Calculated properties

amorphous phase of In-Ga-Zn-O with 10:1:1 cation stoichiometry, O atom (bonded to 3 In and 1 Zn at 1.89 to 2.21 Å), defect-free, quenched sample 4 by r2SCAN with semicore states (remark: such values missed their lab check; a learned potential made the glass) -> electric quadrupole coupling constant C_Q of the O-17 nucleus -0.56 MHz
monoclinic (P21/c) ZrO2 with Sr on 6.25% of the cation sites and compensating vacancies on 3.12% of the O sites, clamped to the polar phase's (001) plane at +2% biaxial strain, in its own lowest orientation, one quasi-random Zr30Sr2O62 cell by r2SCAN meta-GGA (remark: not checked against measurements) -> shortest pseudocubic lattice parameter 5.180 Å, second-longest pseudocubic lattice parameter 5.188 Å, longest pseudocubic lattice parameter 5.416 Å
Cu in Fm-3m, W-C pair (W on Cu's site and interstitial C), 108-site supercell, 1.90 Å apart, sharing 4 host neighbours, C beside 5 Cu by r2SCAN meta-GGA -> minimum C-Cu distance 1.90 Å
gas-phase dissociative electron attachment e⁻ + GeMe3(CH2Ph) → GeMe2(CH2Ph) + CH3⁻ by r2SCAN-D4//ωB97X-D3(BJ) (remark: not checked against measurements) -> 0 K thermochemical threshold energy 3.26 eV